DFT results

We ran TASK on CaZrSiGeO₇ in P1, #1 (remark: doubtful) and found that its mean electron effective mass is 3.48 electron masses.
When the (010) facet of BiAs₃Se₆ in P2₁/m, #11 (t_film = 3.8 Å) is calculated with PBEsol, the surface energy is 0.21 J/m².